DFT results

compound	case	theory	remark	energy relative to the bulk rutile (P42/mnm) phase without strain [meV per cation]	energy of the equally strained crystal that it was cut from relative to the bulk rutile (P42/mnm) phase without strain [meV per cation]
self-standing TiO₂(100) film of 6 cationic layers derived from the bulk brookite structure	indexed with a = 9.2 Å, b = 5.4 Å, c = 5.1 Å, clean slab biaxially strained by -2%	LDA on r2SCAN+rVV10 geometries	not checked against measurements; these methods wrongly put other TiO2 phases below rutile	352.9	-29.6